Calculations on Fe2CoNi (P4/mmm) with vdW-DF-C09 yield a magnetic moment of 1.28 Bohr magnetons per atom. Calculations on a (11-20) film of CoCu (about 7 Å thick, with Ni for the outermost Co) with GGA-PBE yield a magnetic moment of 0.61 Bohr magnetons per atom.